Calculated properties

Calculations on an isolated pair of neutral Ti and Zr atoms (lowest electronic state found, relative to the separate atoms) with scalar-relativistic PBE0 (remark: not checked against measurements) yield an interatomic potential energy U(r) at r = 0.6 Å of 864.3 eV, an interatomic potential energy U(r) at r = 0.7 Å of 516.8 eV, an interatomic potential energy U(r) at r = 0.8 Å of 307.5 eV, an interatomic potential energy U(r) at r = 0.9 Å of 185.0 eV, an interatomic potential energy U(r) at r = 1 Å of 115.4 eV and an interatomic potential energy U(r) at r = 1.1 Å of 71.44 eV.